Computed values

Q: What does r²SCAN+rVV10 give for the reaction Cl* + GeH4 → H* + GeH3Cl on Si(100)-(2×1):Cl with one Cl per dimer atom (slab cell with a surface area of 1.18 nm²)?
A: The Ge-Cl distance at the transition state (a bond that the reaction forms) is 2.59 Å, the H-Si distance at the transition state (a bond that the reaction forms) is 1.59 Å, the Cl-Si distance at the transition state (a bond that the reaction breaks) is 2.47 Å, the Ge-H distance at the transition state (a bond that the reaction breaks) is 1.84 Å, the lower bound on the transition state's imaginary frequency is 296 cm-1 and the zero-point correction to the transition-state energy (relative to the separated reactants) is 0.02 eV.

Task: estimate the r²SCAN+rVV10 result for the etch step (*Ge)GeCl3 + HCl(g) → *GeH + GeCl4(g) (HCl breaking the last Ge-Ge back bond; once the site has reacted with 2 HCl) on Ge(111) with one Cl bonded to every outermost Ge atom (A = 1.25 nm² per surface cell) (remark: includes the strain of a crowded layer; its electronic state is in doubt; other bonds change too).
Answer: Ge-Cl distance at the transition state (a bond that the reaction forms) 2.67 Å, Ge-H distance at the transition state (a bond that the reaction forms) 1.57 Å, Cl-H distance at the transition state (a bond that the reaction breaks) 2.21 Å, Ge-Ge distance at the transition state (a bond that the reaction breaks) 2.50 Å and lower bound on the transition state's imaginary frequency 243 cm-1